Calculated properties

We ran sX-LDA on Li2ZrGeN2O2 (No. 25) (remark: doubtful: it includes the strain energy of another functional's geometry) and found that its energy of mixing from LiGeNO and LiZrNO in the Pmmn structure is 134.9 meV/atom.